First-principles data

1. SnTe5 (P2/m): r2SCAN+rVV10 states at Fermi level with spin-orbit coupling 0.41 per eV per atom
2. orthorhombic SrGa$_{2}$Al (Pnma): r²SCAN reflectance (450 nm) 56 %, reflectance (550 nm) 55 %, reflectance (633 nm) 50 %, reflectance (650 nm) 50 %
3. Pb2Fe(CN)6 (P-3): r2SCAN+rVV10 mean electron mass 2.30 electron masses
4. tetragonal Fe$_{2}$IrPt (I4/mmm): r²SCAN largest spin moment within a sphere 3.29 μB [experiment: FePt0.5Ir0.5 (alloy): ordered moment = 3 μB (powder, for Fe, neutron diffraction)]